{"compound": "Ru2IrRhCo3", "space_group": "Pm", "method": "PET-OMat-S (machine-learned potential)", "bulk modulus [GPa]": 216}
{"compound": "Au4In5Sn3", "space_group": "R3m", "method": "SevenNet-0 (machine-learned potential)", "bulk modulus [GPa]": 48}
{"compound": "Ta3W3C2N4", "space_group": "P3m1", "method": "PET-OMAD-S (machine-learned potential)", "bulk modulus [GPa]": 346}
{"compound": "HoOH", "space_group": "F-43m", "method": "DFT-PBEsol", "remark": "doubtful", "bulk modulus [GPa]": 91}
{"compound": "Fe2CoPt3 intermetallic", "space_group": "P2/m", "method": "EAM (force field)", "bulk modulus [GPa]": 220}
{"compound": "ScTiSi", "space_group": "P4/nmm", "method": "DFT-PBEsol", "bulk modulus [GPa]": 109}
{"compound": "Y4BS3", "space_group": "Cmmm", "method": "HSEsol", "bulk modulus [GPa]": 96}
{"compound": "zinc lead tin telluride (Zn2PbSnTe4)", "space_group": "P2/m", "method": "PET-OMAD-S (machine-learned potential)", "bulk modulus [GPa]": 50}